1. Ba₂LaAg₆, (101̄0) slab, about 7 Å thick ({11-20} on the underlying hexagonal axes): GGA-PBEsol length of lattice vector a 3.962 Å, cell parameter along the b axis 8.315 Å, mean nearest-neighbour (NN) spacing 2.892 Å, vertical distance between the top and bottom atoms 4.625 Å
2. CuInO₃ (R3m), Cl-on-O substitution (site 3 of 3), 1 in 21: PBEsol+DMFT largest local d moment surviving at long times in the paramagnet 0.231 μ_B, max. instantaneous d moment 0.917 μ_B
3. Mg₂La₃C (P2/m): PBEsol+D3(BJ) (remark: doubtful: the average over energy may be far from the value at the Fermi level itself, and can even change the other way) N(E) within ~0.4 eV of E_F 0.858 states/eV per atom
4. Sn₃Se₃S, 2D form: N12-SX electron affinity χ 4.31 eV
5. HfZr₃Ni₆ (Cm): DFT-LDA (remark: doubtful: it includes the strain energy of another functional's geometry) formation enthalpy -0.42 eV per atom
6. zinc-blende CdS (F-43m), Na substituting for Cd, 1 in 16: r²SCAN length of lattice vector a 5.887 Å, average bond length at the dopant site (4 nearest neighbors) 2.662 Å, relative change in volume per atom 0.489 %
7. rocksalt stannous selenide (Fm3̄m), Ti-on-Sn substitution, 1 in 16: GGA-PBEsol theoretical HOMO-LUMO gap 0.000 eV
8. CuRhF₆ (P3̄1c): r²SCAN+D3(BJ) formation enthalpy -1.76 eV per atom
9. VCoPt₁₄ (P4/mmm), neutral vacancy on the Pt sublattice (site 2 of 5), 32-atom cell, from the pure elements: MACE-MPA-0 (machine-learned potential) formation enthalpy 0.75 eV
10. Rb6Li2Ag4BiSb3 (Cm): MACE-MPA-0 (machine-learned potential) (remark: doubtful: it relaxed to a cell whose proportions differ from the given one's by over 8%) volume 36.1 Å^3/atom
11. strontium orthovanadate (R3̄m), Sn-on-vanadium substitution, 25% Sn: LDA+U net spin magnetic moment per cell 1 μ_B
12. Hf₃PtCu₂Zn₃ (101̄0) (P6̄2m), 5.9 Å film: GGA-PBEsol work function Φ 3.78 eV